Calculated properties

crystal & space group & case & functional & remark & calculated E$_g$ (direct) [eV] & expt. \\
\hline
Li4AlTaO6 & Amm2 & (010) surface, 10.3 Å film & PBE0@PBE & - & 6.184 & - \\
Ge4H & - & sheet & DFT (LDA) & - & 0.239 & - \\
PbSnSeTe & No. 160 & - & DFT-PBEsol & doubtful: the gap is so narrow that the bands may be crossed or inverted & 0.116 & - \\
boron arsenide & No. 156 & ultrathin sheet, 1-layer-thick film & rev-vdW-DF2 & - & 0.778 & bulk BAs (F-43m): smallest direct gap = 4.12 eV (298 K, ellipsometry) \\